DFT results

CSi3 (space group R3m, No. 160) was studied in r2SCAN, where its crystallographic density Dx equals 2.733 g/cc, its mean nearest-neighbour distance equals 2.021 Å, its lattice constant a equals 3.391 Å, its c-axis length equals 17.63 Å and its mean bond length between the C site and its 4 nearest neighbours equals 2.004 Å.
Measurements on unstrained Cu (Fm-3m) find a density of 8933 kg/m³. Within PBEsol, fcc copper ((001) plane strained biaxially by +2.25%) is found to have a crystallographic density Dx of 9.245 g/cc, a mean nearest-neighbour distance of 2.505 Å, a shortest bond length from Cu to its first coordination sphere of 2.505 Å, a longest Cu–X distance (X = first-shell neighbor) of 2.576 Å and an out-of-plane strain normal to (001) of -3.439 %.
Within PBEsol, WHfN2 (space group P-6m2) is found to have a crystallographic density Dx of 15.02 g/cc, a mean nearest-neighbour distance of 2.189 Å, a lattice constant a of 2.918 Å, a c-axis length of 5.849 Å and a mean bond length between the Hf site and its 6 nearest neighbours of 2.322 Å.
niobium dicarbide (space group P6/mmm, No. 191) was studied in r2SCAN, where its crystallographic density Dx equals 7.132 g/cc, its mean nearest-neighbour distance equals 2.030 Å, its lattice constant a equals 3.193 Å, its c-axis length equals 3.083 Å and its mean bond length between the C site and its 3 nearest neighbours equals 1.843 Å.